DFT results

bare AlN(10-10) surface, surface Al atom (bonded to 3 N, and to O of the adsorbate; 0.1 Å above the adsorbate-free surface's top heavy atom) beside intact adsorbed hexafluoroacetylacetone (enol), adsorbed at a surface density of 1.08 × 10¹⁴ per cm²; PBEsol ΔSCF on r²SCAN+rVV10 geometries (remark: its lab check passed, but had no case like this; at best metastable, as a reacted form is lower); Al 2p3/2 CLS relative to the substrate component 1.00 eV